DFT results

alpha-La2S3, p-type transport; r2SCAN with spin–orbit coupling (remark: The undoped crystal's own electrons and holes change the coefficient by 10 μV/K or more up to 10¹⁸ per cm³ at 900 K, and the second set's often at heavier doping and lower temperature too. Those values hang on the gap, and on giving electrons and holes the same relaxation time. r2SCAN usually makes a gap too narrow. HSE06 gives these bands a gap of 1.68 eV); 300 K Seebeck coefficient when doped to 1e+18 carriers per cubic centimeter: 577 μV K⁻¹; 300 K Seebeck coefficient when doped to 1e+19 carriers per cubic centimeter: 385 μV K⁻¹; 300 K Seebeck coefficient when doped to 1e+20 carriers per cubic centimeter: 223 μV K⁻¹; 300 K Seebeck coefficient when doped to 1e+21 carriers per cubic centimeter: 98 μV K⁻¹
Li2SiF6 [No. 150], CB electrons; HSE06 with spin–orbit coupling; 300 K Seebeck coefficient when doped to 1e+18 carriers per cubic centimeter: -439 μV K⁻¹; 300 K Seebeck coefficient when doped to 1e+19 carriers per cubic centimeter: -246 μV K⁻¹; 300 K Seebeck coefficient when doped to 1e+20 carriers per cubic centimeter: -87 μV K⁻¹